First-principles data

- Na₂TlW₂Mo₂O₁₂ (Pmma, #51): r2SCAN meta-GGA net moment 0.0 μB per atom